Calculated properties

We ran r²SCAN on YCuTe2 (P3m1) and found that its ρ_calc is 6.00 g/cm^3, its energy above the lowest-energy combination of other phases is 31 meV per atom and its cohesive energy of the solid is 4.20 eV per atom.
In the lab, GaMnCo2 (Fm-3m) shows an ordered moment of 3 μB (L21, for Mn) and a saturation moment per atom of 1.01 μB (cubic Heusler). When Heusler GaMnCo2 (Fm-3m) is calculated with r²SCAN, the site magnetic moment (max.) is 2.95 μ_B, the saturation magnetic polarisation Js is 1.12 T, the modulus of the electron spin polarization P(EF) is 20 % and the energy change from FM to the most stable non-FM ordering is 26 meV per magnetic atom.
When NiYF5 (C2/c) is calculated with r²SCAN+U, the average volume per atom is 14.3 Å3/atom.
We ran PBEsol on Pd2MgCa2 (Immm) and found that its ρ_calc is 4.78 g/cm^3, its energy above the lowest-energy combination of other phases is -18 meV per atom and its density of states at the Fermi level is 0.43 per eV per atom.
We ran r²SCAN on AuSc2 (Pnma) and found that its ΔEf is -0.71 eV per atom.
We ran r²SCAN on the (10-10) surface of YGaTeO6 (P-31c) and found that its E_surf is 1.27 J/m2.
When ordered PbZr0.75Ti0.25O3 (I4mm) is calculated with r²SCAN, the Gruneisen parameter of the highest-frequency Gamma-point phonon is 0.43, the dω/dP of the highest-frequency Γ-point mode is 3.17 cm⁻¹ per GPa, the maximum zone-center phonon frequency without the nonanalytic correction is 820 cm-1, the frequency–pressure slope of the highest-lying Raman line is 3.17 cm⁻¹ per GPa and the bulk modulus K under hydrostatic loading is 113 GPa.
When Sc2SrO2 (I4/mmm) is calculated with r²SCAN+rVV10, the average volume per atom is 23.3 Å3/atom.
When Cd3TeSe2 (Fdd2) is calculated with r²SCAN+rVV10, the ρ_calc is 5.69 g/cm^3, the energy above the lowest-energy combination of other phases is 8 meV per atom and the cohesive energy of the solid is 2.63 eV per atom.
We ran r²SCAN+rVV10 on the (11-1) surface of LuYO2(O2) (Cm) and found that its E_surf is 1.21 J/m2.
We ran HSE06 on InHg2AgS4 (Cm) and found that its calculated smallest valence-to-conduction band separation at the same k-point is 0.67 eV.
When the (301) surface of La2GdSi2 (P4/mbm) is calculated with r²SCAN, the E_surf is 1.07 J/m2.
We ran r²SCAN on HgPd4Te3 (Imm2) and found that its bulk modulus is 102 GPa.
We ran r²SCAN+rVV10 on the (10-10) surface of Tl4As2O7 (P-3m1) and found that its E_surf is 0.39 J/m2.
When ordered Mg0.75Zn0.25Te (I-42m) is calculated with HSE06, the calculated smallest valence-to-conduction band separation at the same k-point is 2.94 eV and the calculated band gap in the presence of spin-orbit coupling is 2.65 eV.
When Ga4CuPt (P4/mmm) is calculated with G0W0 from r²SCAN, the τe at 2 eV (G₀W₀) is 13.9 fs, the inelastic mean free path (IMFP) of 2 eV electrons from G₀W₀ is 14.2 nm, the inelastic mean free path (IMFP) of 5 eV electrons from G₀W₀ is 3.3 nm, the hot-hole lifetime at 2 eV (G0W0) is 9.6 fs and the G0W0 hole inelastic mean free path at 2 eV is 8.3 nm.